First-principles data

[r²SCAN+rVV10] orthorhombic Pd5As3 (Cmc2_1): average volume per atom = 16.0 Å³/atom
[r2SCAN] CuGaSi2 (C2/m): formation energy = 0.01 eV atom⁻¹
[r2SCAN] tetragonal OsMn3B (P4mm): calculated electronic band gap = 0.00 eV
[r2SCAN] Cs3Fe2Br9 (R-3c): highest magnetic moment on any atom = 3.89 μB, saturation magnetisation μ_0M_s = 0.00 T, FM stabilisation energy against the most favourable competing order = -8 meV per magnetic atom
[r2SCAN] monoclinic Nb3TiPS5 (P2_1): average volume per atom = 18.0 Å³/atom
[r²SCAN+rVV10] monoclinic Co2Sb2Se5 (P2_1/m): calculated electronic band gap = 0.07 eV
[r2SCAN] trigonal ZnMn3NbZr (P-3m1): formation energy = -0.12 eV atom⁻¹
[r2SCAN] Ba2GeSiP4 (Fddd): net magnetic moment μ = 0.00 μB per atom
[r²SCAN+rVV10] rhombohedral ZrZnBi2O6 (R3): average volume per atom = 13.5 Å³/atom
[r²SCAN+rVV10] orthorhombic FeBSe3 (Pmm2): formation energy = -0.11 eV atom⁻¹
[r2SCAN] rock salt thorium mononitride (Fm-3m): net magnetic moment μ = 0.00 μB per atom
[r²SCAN+U] α-trimanganese tetraoxide: formation energy = -2.06 eV atom⁻¹; vs measured: formation enthalpy -336.5 kcal/mol
[r2SCAN] monoclinic Ni3CoGe2 (P2_1/m): incompressibility = 189 GPa
[r2SCAN] monoclinic In2ZnAs2Te(101) (Cc): surface energy γ = 0.50 J/m2
[r2SCAN] rhombohedral calcium phosphide (R-3c): modulus of rigidity = 21 GPa, E-modulus = 54 GPa
[PBEsol+DMFT at 600 K with a fixed double counting] CoPd5Ge3 (P-62m), double counting: fixed, bands: pbesol, kelvin: 600: spectral weight on magnetic ions normalised to the total at the poorer edge of the DMFT energy gap, assigned 0 if there is no gap or a broad band sets it = 0.00 %
[HSE06] tetragonal cesium perchlorate (P4/n): calculated electronic band gap = 7.82 eV
[r²SCAN+rVV10] triclinic Sb2B4O5F8 (P1): average volume per atom = 12.3 Å³/atom
[r2SCAN] Co8Ir2Pd9Sn (P4/mmm): modulus of rigidity = 62 GPa, E-modulus = 168 GPa
[r2SCAN] monoclinic TcCaSiO5 (C2/c): highest magnetic moment on any atom = 1.49 μB, saturation magnetisation μ_0M_s = 0.00 T, FM stabilisation energy against the most favourable competing order = -172 meV per magnetic atom
[r2SCAN] Mg2Be2ON2 (R-3m): modulus of rigidity = 165 GPa, E-modulus = 382 GPa
[r²SCAN+U] orthorhombic AgMg2NiFe2O10B2 (Pbam): formation energy = -2.07 eV atom⁻¹
[r2SCAN] CrFe2P3 (P21/c), (111) surface: surface energy γ = 1.72 J/m2
[HSE06] tetragonal lithium iron nitride (I-42d): formation energy = -0.49 eV atom⁻¹